Simulation summary

crystal, case, functional, remark, lower bound on the orders of magnitude by which uptake is faster on Cu(111) than on SiOCH at 150 °C, upper limit of log10 of the uptake rate on Cu(111) over that on SiOCH at 150 °C
"bare Cu(111) vs. methylated a-SiO₂ as a SiOCH model (2.8 nm⁻² Si-CH₃, 1.4 nm⁻² OH)", "initial uptake of bis(ethylcyclopentadienyl)ruthenium after the inhibitor 2,2,6,6-tetramethyl-3,5-heptanedione (enol) (100 Pa; a full layer wherever it stays), at 10 Pa precursor", transition-state theory on r²SCAN+rVV10 (no better than guessing on published processes), "this method missed its lab check on sticking probabilities; first steps on ideal surfaces, not a film's selectivity; one patch of a glass that a learned potential made; the limits are for a further step that takes 1 s or no time; the slab may have a lower form; this approach missed its lab check on selectivity; uptake on Cu(111) may be too high; uptake on SiOCH may be too high", 7.4, 11.3